Calculated properties

* monoclinic potassium tetrafluoroargentate(II), (010) facet, F-terminated, with K beneath: r2SCAN atom-projected moment m of the Ag atoms closest to the surface 0.56 Bohr magnetons
* Cd3BeTe4 (space group P-43m, No. 215), Pr replacing Cd (Pr_Cd): HSE06 (remark: further charges may be stable; 4f levels left out) trap level E_t − E_v (+/-) 1.99 eV, trap depth E_c − E_t (+/-) 0.11 eV
* ordered Mg0.25Hg0.75S (space group P-43m, No. 215), La replacing Hg (La_Hg), optimal growth conditions for forming the defect: r²SCAN+rVV10 with HSE06 band edges formation energy E_f of the defect with charge +1 for a Fermi level at the top of the valence band 0.10 eV, formation energy E_f of the defect with charge 0 for a Fermi level at the top of the valence band 1.46 eV
* Si, Ga migration by the vacancy mechanism, diamond-cubic, on Si's site, paired with a vacancy of Si, charge 0, unpaired electrons: 1: r2SCAN (remark: this method missed its lab check) three-dimensional diffusion barrier 1.36 eV
* Bi3O2S3 (space group I4/mmm, No. 139), (118) facet, S-terminated, with Bi, Bi and O2S2 beneath: r²SCAN+rVV10 average surface stress (f_xx + f_yy)/2 (positive in tension) -0.5 N/m
* Cs2Li2GeO4 (space group P-1, No. 2), (001) facet, Cs-terminated, with O beneath, from the bulk band edges: HSE06 EA -1.40 eV
* TlCd(NO2)3 (space group R3), Cd vacancy, in equilibrium with the phases into which the crystal would decompose: r²SCAN with HSE06 band edges (remark: further charges may be stable) formation energy E_f of the defect with charge -1 for a Fermi level at the top of the valence band 3.48 eV, formation energy E_f of the defect with charge -2 for a Fermi level at the top of the valence band 5.50 eV
* Bi2Ti2O7 (bismuth pyrotitanate) (space group C2/m, No. 12), Ti monovacancy (V_Ti), optimal growth conditions for forming the defect: r²SCAN with HSE06 band edges (remark: further charges may be stable) formation energy with the Fermi level at midgap 2.21 eV
* Pr2Ni2Cd (space group P4/mbm, No. 127), (100) facet, Pr-terminated, with Ni beneath: r2SCAN surface energy σ 1.20 J/m²
* wurtzite-stannite Cu2ZnGeS4 (space group Pmn21), (120) surface, ending in CuS over ZnS and CuS: r2SCAN surface energy σ 0.33 J/m²
* tetragonal tungsten trioxide (space group P4/ncc, No. 130), (001) facet, terminated by half a layer of O, with W, 4 O, W and 2 O beneath, from the bulk band edges: r2SCAN E_vac − E_VBM 8.30 eV
* La5Sn2O12 (space group C2/m, No. 12), (11-2) facet, O-terminated, with SnO4, O and 5 La beneath: r2SCAN vacuum work function 5.68 eV
* Ba3IrO7 (space group P4/mbm, No. 127), (101) facet, BaO-terminated, with O beneath: r2SCAN surface energy σ 0.64 J/m²
* Ba2LuIrO6 (space group Fm-3m, No. 225), (100) facet, LuIrO4-terminated, with O beneath: r2SCAN vacuum work function 4.16 eV
* A15 Ta3Sn, neutral Sn monovacancy (V_Sn), Sn-rich limit: r2SCAN (remark: ends as Ta on Sn's site beside a vacancy of Ta) formation energy 2.52 eV
* PdSe2O5 (space group C2/c, No. 15), interstitial Pd (Pd_i): r²SCAN+rVV10 with HSE06 band edges (remark: further charges may be stable) trap level E_t − E_v (+/0) 1.29 eV, trap depth E_c − E_t (+/0) 1.57 eV
* Bi12VO20 (space group I23, No. 197): r²SCAN+U ΔH_f -1.48 eV/atom
* triclinic La2W2O9, F replacing O (F_O), 2i, frac. coords. 0.23 0.82 0.09, growth conditions minimizing the defect's E_form: r²SCAN with HSE06 band edges (remark: further charges may be stable) formation energy E_f of the defect with charge +1 for a Fermi level at the top of the valence band -2.93 eV, formation energy E_f of the defect with charge 0 for a Fermi level at the top of the valence band 0.65 eV
* SrSn4Te5 (space group Immm), (105) surface, ending in SrSn4Te5 over SrSn4Te5: r²SCAN+rVV10 average surface stress (f_xx + f_yy)/2 (positive in tension) -0.2 N/m
* La2MgPtO6 (space group P21/c), O vacancy, site 4e at 0.34 0.21 0.04, in the growth that favours it most: r²SCAN with HSE06 band edges (remark: further charges may be stable) formation energy with the Fermi level at midgap 1.75 eV
* Fe6AlSi (space group P4/mmm, No. 123), neutral Fe monovacancy (V_Fe), Wyckoff position 1b (0, 0, 0.5), in the Fe-rich limit: r2SCAN formation energy 1.55 eV
* SrBiBSe4 (space group C2/m, No. 12): HSE06 computed monolayer band gap 2.61 eV
* hexagonal antiperovskite Ba3SbN (space group P63/mmc), N on Sb's site: HSE06 trap level E_t − E_v (0/-) 1.24 eV, trap depth E_c − E_t (0/-) 0.20 eV
* Ba3Pd3In (space group Cmcm), (001) surface, ending in BaPd over Ba: r2SCAN vacuum work function 2.55 eV
* BaZnO2 (barium zincate) (space group P3121, No. 152), Ba monovacancy (V_Ba): r²SCAN with HSE06 band edges (remark: further charges may be stable) no. of unpaired e⁻ (charge -1) 1, no. of unpaired e⁻ (charge -2) 0.00
* Hf2MoO6 (space group P-1, No. 2), (012) facet, O-terminated, with O and Hf2MoO2 beneath: r²SCAN+U atom-projected moment m of the Mo atoms closest to the surface 1.08 Bohr magnetons
* C24H24Cl6Cu2N4O8 (space group P-1, No. 2), (001) facet, terminated by H (out of CuO2H3), with C, N, H (out of CH), C (out of CCl), N, CH, C, C, C (out of CCl) and H beneath, from the bulk band edges: r²SCAN+rVV10 EA 4.01 eV
* PbFCl-type neodymium oxychloride, S replacing Cl (S_Cl), optimal growth conditions for forming the defect: r²SCAN with HSE06 band edges (remark: further charges may be stable) formation energy with the Fermi level at midgap 0.26 eV
* ordered Zr0.75Ti0.25O2 (space group I-42m, No. 121), (101) facet, O-terminated, with Zr beneath: r2SCAN surface energy averaged over both terminations 1.49 J/m², occupied surface-state energy referenced to the valence band top 0.13 eV, lowest empty surface level below the bottom of the conduction band 0.22 eV, mean direction-averaged surface stress (tensile positive) 1.4 N/m
* 4H-silicon carbide, Cr hopping between interstitial positions, q=+1, unpaired electrons: 1: RPA+ on r²SCAN's orbitals (remark: If the spin changes on the way, to 3 unpaired electrons, the barrier in r2SCAN could be as low as 3.01 eV; If the spin changes on the way, to 3 unpaired electrons, the barrier in HSE06 could be as low as 3.01 eV; If the spin changes on the way, to 5 unpaired electrons, the barrier in r2SCAN in the smaller cell could be as low as 3.12 eV; this method missed its lab check) barrier height for (0 0 1) in-plane migration 3.43 eV
* C38-type manganese aluminum germanide, Co in dilute solid solution: r2SCAN (remark: it replaces Mn) enthalpy of solution at saturation 0.72 eV, volume change -0.2 Å³ per solute atom, magnetic moment of the solute atom -1.0 Bohr magnetons
* HfO2 (space group Pca21), Ti on Hf's site next to interstitial O: HSE06 (remark: shallow levels aren't counted) highest stable q 2 e